DFT results

Mn3Si2Al (Cmmm), on the lattice of Mn3Ga2Al
functional: r2SCAN+rVV10
magnetization M: 1.30 μ_B/atom

In2Mg2NaBa (P-3m1)
functional: HSE06
electronic density of states near the Fermi level (within about 0.2 eV): 0.518 states/eV per atom
isotropic shear modulus μ (Hill approximation): 16.09 GPa
E_VRH: 40.34 GPa
elastic stiffness coefficient c11: 60.84 GPa
elastic stiffness coefficient c12: 18.45 GPa
elastic stiffness coefficient c13: 12.42 GPa